Within DFT-HSE06, SnCuNb₂ [#123] is found to have a density of electronic states g(E) within roughly 0.2 eV on either side of the Fermi level of 0.366 states/eV per atom, a C11 of 184.0 GPa, a C12 of 186.3 GPa, a C13 of 111.3 GPa, a C33 of 250.3 GPa and a C44 of 105.4 GPa.